Compound & Symmetry & Case & Method & Result \\
\hline
GeSiSe₃ & C2/m, No. 12 & - & Slack's formula on optB86b-vdW's elastic constants & κL (Slack, 300 K) 1.8 W/(m K) \\
Os5AlSi4 & P4/mmm & - & r²SCAN & average volume per atom 12.8 A^3/atom \\
MgGa₂SiN₄ & I-42m, No. 121 & - & G0W0 from r2SCAN (with r2SCAN's spin-orbit coupling added) & theoretical smallest direct gap from G0W0 with spin-orbit coupling 4.81 eV; theoretical Eg,dir − Eg (G0W0+SOC) 0.20 eV \\
ScTi2N & Cmmm & - & r2SCAN+DMFT at 600 K with a fixed double counting, paramagnetic & DMFT gap in the paramagnetic phase 0.0 eV; DMFT mass renormalization 1.10; γ per formula unit (DMFT) 9.4 mJ/(mol K²); largest DMFT instantaneous on-site magnetic moment (z component) 1.56 μB; largest dynamically screened local magnetic moment along a single axis in the paramagnetic phase (DMFT) 0.10 μB \\
Ta3GaC & Cmcm & - & r²SCAN & G-modulus 105 GPa; Young's modulus 274 GPa \\
spinel MgRh₂O₄ & - & - & HSE & theoretical minimum vertical gap between the valence and conduction bands 3.10 eV \\
Li₄P₂O₇ & P-1, No. 2 & - & r²SCAN & bulk modulus B0 58 GPa \\
Na₂UO₄ & Pccn, No. 56 & - & r2SCANh & theoretical band gap 3.37 eV \\
CaFeO(AsO₄) & P2₁2₁2₁, No. 19 & - & r2SCAN+U & average volume per atom 12.6 A^3/atom \\
Cu2BeSnS4 & I-42m & - & AFQMC on cohesion (against r2SCAN) & ΔE_coh (AFQMC − DFT) 0.00 eV per atom \\
RhAl₈ & I4/mmm, No. 139 & - & r²SCAN & magnetic moment 0.00 μB per atom \\
Sn3Te4 & R-3m & - & rev-vdW-DF2 & heat of formation -0.24 eV per atom \\
CaFe₄Al₈ & I4/mmm, No. 139 & (111) face & r²SCAN & γ_surf 1.65 J/m^2 \\
Ba₄S₃Cl & Cmmm, No. 65 & (201) face & r²SCAN & work function φ 1.28 eV \\
Zn2TiO4 & P4322 & - & r²SCAN & magnetic moment 0.00 μB per atom \\
PdIn₂ & Fm-3m, No. 225 & - & the relaxation of a second structure type (r2SCAN) & DFT bandgap difference (rutile-type minus original structure) 0.00 eV; ΔV/V_initial (initial phase → rutile phase) 15.3 % \\
Zn₂TeSe & P-4m2, No. 115 & - & HSE06+D3 & average volume per atom 24.8 A^3/atom \\
Fe₉Ga & P4/mmm, No. 123 & - & r²SCAN & density ρ 7.96 g/cc; energy above the lowest-energy combination of other phases 32 meV atom⁻¹; atomisation energy per atom 4.50 eV per atom; DOS at the Fermi level 0.57 per eV per atom \\
Ti₆BeBi₂ & P-62m, No. 189 & - & r²SCAN & bulk modulus B0 101 GPa \\
Y3Zr2N4 & C2/m & - & the RPA on formation and cohesion (on r2SCAN's orbitals) & atomisation energy per atom within the random phase approximation (RPA) 6.53 eV per atom \\
Li₂Sr₃Sc₂O₅S₂ & I4/mmm, No. 139 & - & r²SCAN & bulk modulus B0 81 GPa \\
hexagonal YFeO₃ & P6₃/mmc, No. 194 & - & r²SCAN & magnetic moment 0.00 μB per atom \\
Zr₅CuSb₃ & P6₃/mcm, No. 193 & (10-10) face & r²SCAN & work function φ 4.11 eV \\
cubic pyrochlore Sc₂Ge₂O₇ & - & - & r²SCAN & average volume per atom 10.1 A^3/atom \\